La2BiTe (space group R-3m), Se substituting for Te, 1 in 7 by HSE06 hybrid DFT -> substitution energy E_sub -0.51 eV
cubic CrNi₇ (space group Fm-3m), point defect Ag_Ni (next to 12 Ni), sublattice concentration 1/28 by r2SCAN meta-GGA -> substitution energy E_sub 1.11 eV
trigonal HfSn₄S₂Se₈ (space group P3m1), point defect P_S (site 2 of 2), doped with 12.5% phosphorus by DFT (PBEsol) -> net spin magnetization integrated over the cell 0.972 Bohr magnetons, largest local magnetic moment (spin contribution) 0.464 Bohr magnetons
tetragonal Sr₂IrCoSi₂ (space group P-4m2) by r2SCAN meta-GGA -> unit-cell edge length a 3.996 Å, lattice parameter c 8.976 Å
tetragonal Lu₂BiO₂ (space group I4/mmm) by r2SCAN meta-GGA -> unit-cell edge length a 3.791 Å, lattice parameter c 13.22 Å, density ρ 10.33 g/cm³, average nearest-neighbor distance 2.441 Å, separation of the closest pair of atoms 2.179 Å [expt.: a = 3.806, c = 13.023 Å (ThCr2Si2 type, polycrystal, oxygen-deficient, nominal Lu2O0.7Bi2.0, powder XRD Rietveld)]
IrBiO₄, (001)-oriented film, approximately 7 Å thick, indexed in the ordered unit cell, with P on the outermost Bi sites by r2SCAN meta-GGA (remark: doubtful: the gap is so narrow that the bands may be crossed or inverted) -> calculated bandgap 0.14 eV
orthorhombic MoCoGe₄(110) (space group Pmc2₁), 9.5 Å thin film by HISS -> calculated bandgap 0.00 eV
tetragonal BaCdBiF (space group P4/nmm) by DFT (PBEsol) (remark: without LO-TO splitting) -> highest Γ-point phonon frequency 208 cm^-1
monoclinic Cr₃Pd₇(010) (space group C2/m), 7.7 Å thin film by r2SCAN meta-GGA (remark: not the ground state) -> average nearest-neighbor distance 2.592 Å, extent of the slab's atomic coordinates along the surface normal 6.035 Å, separation of the closest pair of atoms 2.514 Å
orthorhombic Fe₄PdNi₅ (space group Pmmm) by DFT-LDA -> average DOS within approximately ±0.4 eV of the Fermi level 1.044 states/eV per atom, near-EF spin polarization -26.09 %, largest local magnetic moment (spin contribution) 2.587 Bohr magnetons
orthorhombic NbAu (space group Cmme) by DFT (PBEsol) -> average DOS within approximately ±0.2 eV of the Fermi level 0.623 states/eV per atom, mean magnitude of the group velocity on the Fermi surface 5.294 10⁵ m/s, GH 36.10 GPa, VRH-averaged elastic modulus E 101.7 GPa, Hill-averaged Poisson ratio 0.408, polycrystalline longitudinal sound velocity 4.076 km/s
orthorhombic Co₂Pd₂Ni₃ (space group Imm2) by SOGGA -> total magnetic moment per atom 0.90 μB/atom
Fe2Pt (space group Fd-3m), Ir substituting for Pt, 1 in 8 by r2SCAN meta-GGA -> unit-cell edge length a 6.772 Å, average distance from the dopant site to its 16 nearest neighbors 2.833 Å, change in average atomic volume -0.260 %
tetragonal Mn₂IrRh₂PtGa₂ (space group P-4m2) by PBEsol+DMFT -> maximum PM-phase persistent d-shell moment 3.871 Bohr magnetons, maximum equal-time d-shell moment 3.987 Bohr magnetons
orthorhombic AuHS (space group Aem2) by vdW-DF3-opt2 -> V/N 18.0 Å3/atom
Ag3Au3O4 (space group R-3m) by r2SCAN meta-GGA -> density ρ 9.799 g/cm³, average nearest-neighbor distance 2.024 Å, unit-cell edge length a 6.566 Å, lattice parameter c 13.32 Å, Ag–neighbour distance averaged over the 2 closest atoms 2.027 Å, Au–neighbour distance averaged over the 2 closest atoms 2.021 Å
Ti2TaNbAl12 (space group P4/mmm), Hg substituting for Al (next to 8 Al and 4 Nb), 4.17% Hg by r2SCAN meta-GGA -> average DOS within approximately ±0.4 eV of the Fermi level 0.331 states/eV per atom
monoclinic LaSbO₄ (space group C2/c) by HISS -> calculated bandgap 5.19 eV
orthorhombic Sc₂Pd₅Al (space group Pbam), point defect La_Sc, sublattice concentration 1/8 by r²SCAN+SOC (remark: doubtful: it includes the strain energy of another functional's geometry) -> substitution energy E_sub 1.15 eV
Ti2Co3Ge (space group P63/mmc) by SevenNet-0 (machine-learned potential) -> minimum optical phonon frequency ω_min at the Γ point (imaginary modes negative) 80.77 cm^-1
TiNi2Si3 (space group I4/mmm), Pd substituting for Ni (5-fold site), 1 in 16 by TM (remark: doubtful: it includes the strain energy of another functional's geometry) -> substitution energy E_sub 1.05 eV
tetragonal CaMgGa₂Al(100) (space group I-4m2), 6.4 Å thin film by HSE06 hybrid DFT (remark: doubtful: it includes the strain energy of another functional's geometry) -> γ_surf 1.06 J/m^2
orthorhombic BeGePAs (space group I2₁2₁2₁) by r2SCAN meta-GGA -> calculated largest energy gap near the Fermi level 0.971 eV, calculated gap between the highest occupied and lowest unoccupied levels 0.971 eV
tetragonal CsRbMg₂Bi₂ (space group P4mm), point defect Au_Mg, sublattice concentration 1/8 by r2SCAN meta-GGA -> substitution energy E_sub 1.38 eV